Calculations on MgZn4S4Se (R3m) (+1% biaxial strain in the (0001) plane) with DFT-r2SCAN yield a volume of 21.1 Å³ per atom.
Calculations on ordered HgS0.25Se0.75 (Cm, #8) with Stillinger-Weber (force field) yield a volume of 27.3 Å³ per atom.
Calculations on CaMgAg (I4mm) with DFT-r2SCAN yield a density of 3.913 g/cm3, an avg. NN distance r_NN of 2.975 Å, a cell length a of 3.577 Å, a cell parameter along the c axis of 11.42 Å and an Ag-site bond length averaged over the 12 nearest neighbours of 3.216 Å.
Calculations on BaMnSO (P21/m, #11) with r2SCAN+rVV10 yield a largest atomic spin magnetic moment of 3.858 Bohr magnetons.
Calculations on monoclinic Nb6C5 with DFT-PBEsol yield an electronic DOS in a window of about ±0.4 eV centered on the Fermi energy of 0.349 states/eV per atom.
With DFT-PBEsol, we obtain for ordered Hg0.25Zn0.75S0.25Te0.75 (P3m1, #156) ((10-10) biaxial strain, ε = +1.6%) (remark: without LO-TO splitting) a top zone-centre optical mode of 294 1/cm.
With DFT-PBEsol, we obtain for TiZn2Ga (P4/mmm, #123) (at the lattice parameters of VZn2Ga) an electronic DOS in a window of about ±0.2 eV centered on the Fermi energy of 0.342 states/eV per atom, a mean Fermi speed of 5.486 10⁵ m/s, an isotropically averaged Drude plasma energy of 4.815 eV, an ab-plane unscreened plasma frequency of 5.020 eV, a Drude ħω_p (c-axis component) of 4.376 eV and a direction-averaged ρλ of 13.82 10⁻¹⁶ Ω m².
With DFT-HSE06, we obtain for Sr2Ti2SnO8 (C2/m) a computed VBM–CBM gap of 4.64 eV.